Calculated properties

formula & space group & system & functional & remark & energy of the cheapest swap of two unlike atoms [eV] \\
\hline
Li4HfTe4 & I-42m & elements: metals & r2SCAN+rVV10 & another defect is cheaper & 1.98 \\
Pr$_{3}$CdN & Pm$\bar{3}$m, cubic & - & r2SCAN & - & 2.91 \\
MgSnAsP & I212121 & - & r2SCAN+rVV10 & - & 0.84 \\
Cu$_{2}$MnTe$_{2}$ & F$\bar{4}$3m, cubic & - & r2SCAN & - & 0.30 \\
Mo5Ge3 & I4/mcm & - & r2SCAN & - & 2.14 \\
ZrPdSn & F-43m & - & r2SCAN+rVV10 & another defect is cheaper & 4.77 \\
Na$_{2}$ZnTe$_{2}$ & Ibam, orthorhombic & elements: metals & r2SCAN & - & 1.17 \\
Fe$_{5}$Ni$_{2}$ & I4/mmm, tetragonal & - & r2SCAN & - & -0.27 \\
stannite Ag$_{2}$ZnSnS$_{4}$ & - & - & r2SCAN+rVV10 & - & 0.38 \\
Re3Co & P63/mmc & - & r2SCAN & - & 0.98 \\
Ge5Te6 & R-3m & - & r2SCAN & - & 0.74 \\
ordered Mg$_{0.75}$Hg$_{0.25}$Te & P$\bar{4}$3m, cubic & - & r2SCAN & - & -0.02 \\
Sn2Sb2Te5 & P-3m1 & - & r2SCAN & - & 0.09 \\
CuTaO3 & C2/m & - & r2SCAN & - & 2.86 \\
LaMg$_{2}$Pd & Cmcm, orthorhombic & - & r2SCAN & - & 1.44 \\
ErNi6Ge4 & P-6m2 & - & r2SCAN & - & 1.80 \\
Ni$_{5}$AsTe$_{2}$ & I4/mmm, tetragonal & - & r2SCAN+rVV10 & another defect is cheaper & 1.06 \\
AgBiO$_{2}$ & P2$_{1}$/m, monoclinic & elements: metals & r2SCAN & - & 1.91 \\
Ir$_{3}$Si & I4/mcm, tetragonal & - & r2SCAN & - & 2.26 \\
MnP-type NiGe & - & - & r2SCAN & another defect is cheaper & 2.62 \\
Er$_{2}$InSe & Cmcm, orthorhombic & - & r2SCAN+rVV10 & - & 3.65 \\
BaMgSi & P4/nmm, tetragonal & - & r2SCAN & - & 2.91 \\
Ga4SnSb2Te & I-4 & elements: metals & r2SCAN+rVV10 & - & 0.06 \\
WMn$_{2}$B$_{4}$ & Immm, orthorhombic & - & r2SCAN & - & 0.51 \\
Mn$_{2}$Co$_{3}$Si & Cmmm, orthorhombic & - & r2SCAN & - & -0.39 \\
stannite Cu$_{2}$HgGeTe$_{4}$ & - & - & r2SCAN+rVV10 & - & 0.25 \\
MnPd5 & P-62m & - & r2SCAN & - & 0.14 \\
Pt$_{7}$Ga & Fm$\bar{3}$m, cubic & - & r2SCAN & - & 0.25 \\
MnInSi & I4/mmm, tetragonal & - & r2SCAN & - & 1.05 \\
BiAsTe$_{3}$ & P2$_{1}$/m, monoclinic & - & r2SCAN+rVV10 & - & 0.09 \\
ZrNiGe$_{2}$ & P4/nmm, tetragonal & elements: metals & PBEsol & another defect is cheaper & 1.58 \\
Mn$_{2}$Rh$_{3}$Al & Cmmm, orthorhombic & - & r2SCAN & - & 0.08 \\